Calculated properties

formula	case	method	remark	reverse activation energy relative to the separately adsorbed products [eV]
NH3* + F* → NH2* + HF* over Mo(110) at an F precoverage of 7.1 per nm²	1.12 nm² surface supercell	optB88-vdW//rev-vdW-DF2	the same calculation in rev-vdW-DF2 missed its lab check on clean surfaces' barriers; the layer rearranges into a higher form than its reference, and a lower one may exist; an adsorbed state may be short-lived	0.18